* tetragonal Nb$_{2}$MoAu$_{2}$ (I4/mmm): r2SCAN meta-GGA energy of formation -0.19 eV/atom
* Na2BeGeP2 (P3m1): HSE06 hybrid DFT energy of formation -0.41 eV/atom
* tetragonal La$_{3}$Mg$_{4}$Sc (P4/mmm): DFT (PBEsol) energy of formation -0.06 eV/atom
* tetragonal Cs$_{2}$SF$_{2}$Br$_{4}$ (I4/mmm): r2SCAN meta-GGA energy of formation -1.45 eV/atom
* trigonal PbSrSc$_{4}$O$_{8}$ (P$\bar{3}$1m): DFT (PBEsol) energy of formation -2.93 eV/atom
* tetragonal CrCu$_{2}$ (I4/mmm): BLYP (remark: doubtful: it includes the strain energy of another functional's geometry) energy of formation 0.27 eV/atom
* tetragonal VAu$_{3}$ (I4/mmm): mBEEF (remark: not the ground state; doubtful: it includes the strain energy of another functional's geometry) energy of formation -0.17 eV/atom
* tetragonal ordered KIn$_{0.5}$Ga$_{0.5}$Te$_{2}$ (I$\bar{4}$), I$\bar{4}$ atomic arrangement with 33% mixed pairs: DFT (PBEsol) energy of formation -0.62 eV/atom